Computed values

crystal, space group, system, method, remark, surface formation energy [J m-2], observed
tin(IV) oxide (SnO₂), P3₂21, "(0001) face, 6.3 Å thick film", SCAN, doubtful: it includes the strain energy of another functional's geometry, 1.0, -
Zn₄CdSe₃Te₂(11-20) surface, R3m, 4.2 Å thick film, optB88-vdW, doubtful: it includes the strain energy of another functional's geometry, 0.4, -
rock-salt yttrium monoarsenide(001) surface, -, 8.7 Å thick film, GGA-PBE, -, 0.7, -
InBAs₂(11-20) surface, R3m, 5.7 Å thick film, MACE-MPA-0 (machine-learned potential), -, 0.1, -
ordered Zr₀.₅Ti₀.₅Si₂(010) surface, Amm2, 7.2 Å thick film, PET-OMAD-S (machine-learned potential), -, 2.0, -
sodium bismuth disulfide (NaBiS₂), R-3m, "(11-20) face, 12.0 Å thick film", MACE-MPA-0 (machine-learned potential), -, 0.4, -
Mg2CdZnO4, P4mm, "(110) surface, 6.6 Å film", MACE-MPA-0 (machine-learned potential), -, 0.6, -
orthorhombic chromium monoboride(001) surface, -, 5.8 Å thick film, GGA-PBEsol, doubtful: it includes the strain energy of another functional's geometry, 4.3, -
InAlO3, Cc, "(010) surface, 6.1 Å film", SevenNet-l3i5 (machine-learned potential), -, 1.2, -
ordered Sc₀.₅In₀.₅N(110) surface, P4/mmm, 6.8 Å thick film, GGA-PBE, doubtful: it includes the strain energy of another functional's geometry, 0.9, -
nickel monoaluminide (NiAl), R-3m, "(11-20) face, 5.4 Å thick film", PET-OMat-S (machine-learned potential), -, 1.6, -
δ′-NbN, P63/mmc, "(11-20) surface, 6.0 Å film", GGA-PBE, -, 2.5, -
B1 burnt lime(110) surface, -, 3.4 Å thick film, GGA-PBE, -, 1.2, "CaO (Fm-3m): mean surface energy 1.31 J/m² (298 K, surface enthalpy)"
RhGe, Pnma, "(100) surface, 8.5 Å film", MACE-MPA-0 (machine-learned potential), -, 1.6, -
Ca4SiGe, P4/mmm, "(101) surface, 16.4 Å film", SevenNet-0+D3(BJ) (machine-learned potential), -, 0.6, -
SnRb₂O₂(100) surface, P2₁2₁2₁, 8.8 Å thick film, r²SCAN+D3(BJ), -, 0.4, -
ordered Ga₀.₅Al₀.₅N(11-20) surface, P3m1, 9.4 Å thick film, GGA-PBE, doubtful: it includes the strain energy of another functional's geometry, 2.0, -
Hg3ZnSe2Te2, Cm, "(010) surface, 10.9 Å film", Stillinger-Weber (force field), -, 0.5, -
wurtzite CdS, P63mc, "(11-20) surface, 4.1 Å film", MACE-MPA-0 (machine-learned potential), -, 0.2, -
NaLaOSe, R3m, "(11-20) surface, 16.0 Å film", r²SCAN, doubtful: it includes the strain energy of another functional's geometry, 0.4, -
CuAl(11-20) surface, P-6m2, 8.3 Å thick film, LDA, doubtful: it includes the strain energy of another functional's geometry, 1.3, -
α-quartz germanium(IV) oxide(0001) surface, P3₂21, 9.6 Å thick film, r²SCAN, doubtful: it includes the strain energy of another functional's geometry, 0.6, -
trigonal Te, P3221, "(10-11) surface, 8.4 Å film", PW91, -, 0.3, -
alpha-aluminum(III) oxide(10-11) surface, -, 4.0 Å thick film, r²SCAN+D3(BJ), -, 2.6, "Al2O3 (R-3c): mean surface energy 1 J/m² (from equilibrium with liquid nickel, sessile drop)"
ordered Hg₀.₅Zn₀.₅S(11-20) surface, R3m, 8.1 Å thick film, PBE+D3(BJ), doubtful: it includes the strain energy of another functional's geometry, 0.4, -
PtLi₂(11-20) surface, P6/mmm, 8.3 Å thick film, GGA-PBEsol, -, 1.0, -
CuCoO₄(100) surface, Cmmm, 6.0 Å thick film, revPBE, doubtful: it includes the strain energy of another functional's geometry, 0.6, -
SbVO₄(100) surface, I-4m2, 3.9 Å thick film, GGA-PBE, doubtful: it includes the strain energy of another functional's geometry, -0.3, -
ordered W₀.₅Mo₀.₅Si₂(100) surface, C2/m, 3.9 Å thick film, LDA, -, 2.7, -
NiLaBN(001) surface, P4/nmm, 22.4 Å thick film, GGA-PBEsol, -, 1.0, -
gamma-CuI, F-43m, "(110) surface, 4.2 Å film", PET-MAD-S 1.6+D3(BJ) (machine-learned potential), -, 0.3, -
elemental tantalum (Ta), Im-3m, "(110) face, 16.4 Å thick film", GGA-PBEsol, doubtful: it includes the strain energy of another functional's geometry, 2.6, "Ta (bcc, Im-3m): mean surface energy 2.9 J/m² (best value, extrapolated to 0 K)"